formula & system & method & remark & domain wall formation energy per unit area [mJ/m²] & E_b for whole-wall migration by one step, oxygen staying within its cation tetrahedron [mJ/m²] & change in polarization across the wall, with oxygen staying in its cation tetrahedron [μC/cm2] \\
\hline
(011) boundary between two Pca21 HfO₂ domains whose polarizations differ by 90° and meet head to tail & a twin that exchanges b and c, by the operation (-a,c,b) & r²SCAN & not checked against measurements & 616.2 & 134.7 & 73.9 \\